Simulation summary

According to HSE06@PBE, orthorhombic tantalum niobium oxide TaNbO5 (#31) has a calculated energy gap of 4.02 eV.